First-principles data

* O vacancy near the Al2O3/As-terminated GaAs(001) interface, 5.9 Å into amorphous Al2O3 from interface 1, the upper As-terminated GaAs(001) face against Al2O3, site bonded to 3 Al: HSE06 hybrid DFT (remark: one site in one model; shallow levels aren't counted) stable charge state for EF from EV to EC in GaAs 0.00 e